First-principles data

formula	symmetry	system	observed	functional	remark	result
Pt3Sr2O8	C2/m, No. 12	no spin	-	r2SCAN	-	ρ_calc 8.02 g/cm^3; E_coh 4.83 eV atom⁻¹
CdPd12Mn3	P4/mmm, No. 123	-	-	r2SCAN	-	compression modulus 160 GPa
P2-CoNaO2	-	-	-	r²SCANh	-	mean atomic volume 9.2 Å³/atom
Ti3FeAs2	P-4m2	-	-	r²SCAN+DMFT at 600 K with a fixed double counting, paramagnetic	-	gap in the paramagnetic DMFT spectral function 0.0 eV; DMFT mass enhancement 1.37; DMFT electronic specific heat coefficient per formula unit 15.1 mJ/(mol K²); DMFT local moment μ_loc (instantaneous) 1.848 μ_B; DMFT persistent local moment 0.56 μ_B
WBeO4	P2/c, No. 13	-	-	GW (G0W0@HSE06)	-	computed bandgap energy 5.72 eV
AlB2-type CrB2	-	-	-	r2SCAN	-	net magnetization 0.00 Bohr magnetons per atom
Ni8MnSc3	R3m, No. 160	-	-	r2SCAN	-	maximum magnetic moment on an individual atom 4.03 μ_B; volume magnetization μ0M 0.40 T; unsigned degree of spin polarisation at EF 46 %; energy of the lowest non-ferromagnetic order relative to the ferromagnetic state 19 meV per magnetic atom
cubic BiLi3	Fm-3m, No. 225	(111) face	-	r2SCAN	may be polar	γ_surf 0.65 J/m^2
Co2KSe2	I4/mmm, No. 139	-	-	PBEsol	-	net magnetization 0.37 Bohr magnetons per atom
Ga2AgAsSe2	I-4m2, No. 119	-	-	r²SCAN+rVV10	-	computed bandgap energy 0.37 eV
chalcopyrite BeGeP2	-	-	-	G0W0@r²SCAN (with r²SCAN's spin-orbit coupling added)	-	computed lowest direct energy gap at the G0W0 level including spin–orbit interaction 2.08 eV; computed G₀W₀+SOC gap difference Eg(direct) − Eg(fundamental) 0.29 eV
ScZr6N8	Fm-3m	-	-	the RPA on the bulk modulus (on r²SCAN's orbitals)	-	bulk modulus K calculated within the RPA 241 GPa
hexagonal Mn5Si3	P63/mcm	-	band gap 0 eV (metallic, no gap)	PBEsol+DMFT at 600 K with a fixed double counting, paramagnetic	-	gap in the paramagnetic DMFT spectral function 0.0 eV; maximum instantaneous local moment along a single axis (DMFT) 3.04 μ_B; largest PM-state long-lived site magnetic moment along one axis calculated with DMFT 2.63 μ_B
MgPbO3	R-3, No. 148	(0001) face	-	r2SCAN	-	ionisation energy 6.38 eV
ScLi4F7	F-43m, No. 216	(110) face	-	r2SCAN	-	γ_surf 0.50 J/m^2
ZnCu2GeTeS3	P1, No. 1	-	-	r²SCAN+rVV10	the crystal is unstable	energy released on O2 uptake 7.43 eV per molecule